First-principles data

When gallium-site gold in zinc-blende GaP (global-minimum configuration found for each charge state) is calculated with DFT-HSE06 (remark: not checked against measurements), the formation energy change ΔE_form at the VBM for defect charge -2 and a -1.5% hydrostatic change in cell volume is 29 meV, the formation energy change ΔE_form at the VBM for defect charge -2 and a +1.5% hydrostatic change in cell volume is -30 meV, the formation energy shift for q = -2 at EF = EV under -2% in-plane biaxial strain on (001), energetically preferred orientation is -128 meV, the formation energy shift for q = -2 at EF = EV under +2% in-plane biaxial strain on (001), energetically preferred orientation is -329 meV, the formation energy at -1% strain under [110] uniaxial stress relative to the unstrained crystal, charge state -2, energetically most favourable orientation, Fermi level at the valence band maximum is -111 meV and the formation energy at +1% strain under [110] uniaxial stress relative to the unstrained crystal, charge state -2, energetically most favourable orientation, Fermi level at the valence band maximum is -80 meV.

We ran RPBE//r2SCAN+rVV10 on the reaction SiH4(g) + H* → SiH3* + H2(g) (exchange with a surface group; the molecule's Si atom gives one of its own H atoms to the leaving group, and takes the surface's) at a surface Si atom on H-passivated 4H-SiC(0001) (in-plane supercell area 0.98 nm²) (remark: not checked against measurements) and found that its reaction energy for the lowest-energy site found, between separated reactants and separated products is 0.48 eV.

We ran DFT-r2SCAN on the V_O + 2H defect close to the SiO2/GaN(1-100) interface (at a depth of 0.7 Å in amorphous SiO2 from interface 1) (remark: one site in one model; a metastable level in HSE06; the same calculation in HSE06 missed its lab check) and found that its +1/0 trap level above the GaN valence band edge is 1.29 eV.

We ran HSE06 ΔSCF on r2SCAN+rVV10 geometries on a Br atom (no bond to the surface; accepting 2 H bonds from N) of reacted HBr (split into Br (with no bond to the surface) and H (on N)) on NH2-functionalized α-cristobalite SiO2(101) (4.9 groups/nm²) (at a coverage of 0.61/nm²) (remark: its lab check passed, but had no case like this; one of several forms of this termination; the surface is metastable, as it has a lower form; other products may be lower) and found that its Br 3d5/2 BE (vs. E_vac of the adsorbate-free surface, one-point calibration to experiment) is 71.39 eV.

When an otherwise bare InAs(110) slab with adsorbed methanol (adsorbed as the whole molecule, 0.64 per square nanometre) is calculated with RPBE-D3//r2SCAN+rVV10 (remark: the same calculation in r2SCAN+rVV10 missed its lab check), the E_ads (negative for stable adsorption) is -0.68 eV.

We ran DFT-r2SCAN on Ru replacing Sc at the Σ11(113)[1-10] symmetric tilt GB of L1_2-Al3Sc (Sc substitutional site, 1.5 Å off the boundary plane, 1 solute/1.11 nm²) (remark: not checked against measurements) and found that its segregation energy relative to a substitutional site in bulk Al3Sc (negative = favorable segregation) is -1.17 eV.

When SiH3(NMe2) adsorbed on Pt(111), with a quarter layer of O in fcc hollows (2×2) (coverage 0.94 per nm², intact) is calculated with r2SCAN+rVV10 (remark: at best metastable, as a reacted form is lower in r2SCAN+rVV10), the net QTAIM charge of the adsorbate is 0.29 e and the change in surface work function due to the adsorbate is -1.15 eV.

We ran rev-vdW-DF2 on Pd substituting for one Si atom in the outermost layer of the Mo/Si-terminated tetragonal MoSi2(110) surface and found that its height of Pd relative to the top atomic plane of the clean surface is 0.37 Å, its off-site displacement of Pd is 0.37 Å, its r(Pd–nearest Si) is 2.64 Å, its r(Pd–nearest Mo) is 2.65 Å, its partial charge on Pd from Bader analysis is -0.46 e and its Δr_max (host atoms) is 0.04 Å.

When the antipolar Pbca phase of HfO2 with Sc substituted on 6.25% of the cation sites and 1.56% of the O sites vacant for charge compensation (in-plane cell vectors of the polar phase's (001) plane scaled by +2% biaxial strain, own orientation of lowest energy, one special quasi-random Hf30Sc2O63 cell) is calculated with r2SCAN+rVV10 (remark: not checked against measurements), the relative energy (polar Pca2_1 film = 0) is -26.7 meV per formula unit.

When the gas-phase protolysis SiF4 + (CH3)2NNH2 → SiF3NHN(CH3)2 + HF is calculated with CCSD(T)//ωB97X-D3(BJ) (remark: the same calculation in ωB97M-V missed its lab check on activation energies), the enthalpy of the singlet transition state relative to the separated reactants at 298 K is 113.9 kJ mol⁻¹.

When the hafnium–oxygen complex (Hf_{La}–O_{i}) in A-La2O3 (charge -1, atom: O with 1 Hf at 2.03 Å and 3 La at 2.49 to 2.58 Å, 2.0 Å from the defect) is calculated with HSE06 ΔSCF on r2SCAN geometries (remark: such values missed their lab check), the O 1s binding energy shift with respect to the corresponding site in the pristine bulk is 0.42 eV and the O 1s core-level binding energy shift relative to the average over O sites in the perfect crystal is 0.55 eV.

We ran TASK on W on Ga's site near the interface of amorphous HfO2 on amorphous InGaZnO4 (2.8 Å into the amorphous InGaZnO4 from interface 1) (remark: one site in one model; a metastable level in HSE06; the glass itself may hold the carrier; includes a wider rearrangement of the stack) and found that its (+3/+2) charge transition level above the VBM of amorphous InGaZnO4 is 2.41 eV.